Formula  Space group  Case  Method  Remark  Result
AlCo₂SiGe₂  P4̄m2  -  HSE06  -  density of states within about 0.4 eV of the Fermi energy 0.337 states/eV per atom
monoclinic aluminum orthoniobate  C2/m  hafnium substitutional on aluminum, on 1 of 6 sublattice sites  PBEsol  -  ΔE_sub 0.17 eV
CsHIF₇(010) surface  P1̄  15.5 Å thick film  HSEsol+SOC  doubtful: it includes the strain energy of another functional's geometry  surface energy σ 0.13 J/m^2
inverse Heusler AlCoFe₂(110) surface  -  8.0 Å thick film  PET-OMat-S (machine-learned potential)  -  surface energy σ 2.24 J/m^2
GaBa₄O(110) surface  Pmn2₁  12.4 Å thick film  vdW-DF3-opt2  doubtful: it includes the strain energy of another functional's geometry  surface energy σ 0.46 J/m^2
CoFe  Pm-3m  (110) surface, 4.0 Å film  SevenNet-0 (machine-learned potential)  -  surface energy σ 2.04 J/m^2
Sn₄Pd₂Ir  -  film with its surfaces parallel to the (101̄1) planes, roughly 11 angstroms thick, using the ordered phase's crystallographic axes, outermost tin atoms replaced by gallium  PBEsol  -  density of states within about 0.2 eV of the Fermi energy 0.387 states/eV per atom
Sn₂IrLa₆(101̄0) surface  P6̄2m  7.3 Å thick film  r2SCAN  -  surface energy σ 0.87 J/m^2
huanzalaite (magnesium wolframate)  -  cobalt substitutional on magnesium, on 1 of 8 sublattice sites  r²SCAN+rVV10  -  net spin magnetic moment per cell 3 μ_B; maximum site-projected spin moment 2.615 μ_B
Ag₄La₃Ba  P4/mmm  neutral antisite lanthanum on the barium sublattice, 32-atom supercell  r2SCAN  -  density of states within about 0.4 eV of the Fermi energy 0.917 states/eV per atom
SrCuPtGe2  I-4m2  -  HSE06  -  density of states within about 0.4 eV of the Fermi energy 0.373 states/eV per atom
La5IrGa2  Pbam  (010) surface, 18.1 Å film  HSE06  -  theoretical bandgap 0.00 eV
AgCo₅Ti₄(110) surface  P4/mmm  8.4 Å thick film  PET-OMat-S (machine-learned potential)  -  surface energy σ 1.74 J/m^2
Ta₂MgSe₃S  Pmn2₁  -  PBEsol  -  average volume per atom 19.5 Å³/atom
BeMgSe₂(112̄0) surface  P3m1  5.8 Å thick film  r2SCAN  -  EA 2.80 eV
TiMo3S7Se  Pm  neutral S vacancy (site 4 of 7), 24-atom cell, from the pure elements  LDA  doubtful: it includes the strain energy of another functional's geometry  formation enthalpy 2.14 eV
ordered In₃Te₁.₅Se₀.₅S₂  P1  -  r2SCAN  -  ρ_calc 5.812 g/cm3; mean NN distance 2.724 Å; lattice parameter a 6.865 Å; b 7.978 Å; c-axis lattice parameter 8.080 Å; average distance between Se and its 4 nearest neighbours 2.807 Å
Y₈SiTe₃Se₃  R3̄m  neutral antisite selenium on the tellurium sublattice, vs. pure elements, 30 atoms/cell  MACE-MPA-0 (machine-learned potential)  -  formation enthalpy -0.77 eV
InBaTeO₆  P312  neutral indium interstitial, vs. pure elements, 27 atoms/cell  MACE-MPA-0 (machine-learned potential)  -  formation enthalpy -5.33 eV
Ti4AuIn3  P4/mmm  (110) surface, 4.2 Å film  LDA  -  work function φ 4.10 eV
CoRb₂S₂  Ibam  -  PBEsol+DMFT  not the ground state  largest long-lived d-shell local moment in the paramagnetic state 2.826 μ_B; largest instantaneous d-electron local moment 2.863 μ_B
InCdTlBr₆  -  film with its surfaces parallel to the (112̄0) planes, approximately 10 Å thick, with Cl on the outermost Br sites  PBEsol  -  ionization potential (IP) 7.03 eV
ordered Hf₀.₂₅Zr₀.₇₅CoNiIn  P4̄3m  -  PBEsol  -  average volume per atom 14.9 Å³/atom
MnIr₂Te₆(010) surface  C2/m  5.9 Å thick film  PBEsol  -  total magnetic moment per atom 0.34 Bohr magnetons per atom